Calculated properties

Q: What does r2SCAN give for ordered Mg₀.₈Zn₀.₂Se₀.₂Te₀.₈ (space group #8) (+2.25% biaxial strain in the (001) plane, other dimensions held) (remark: doubtful)?
A: The harmonic mean of the directional hole effective masses is 0.454 m₀.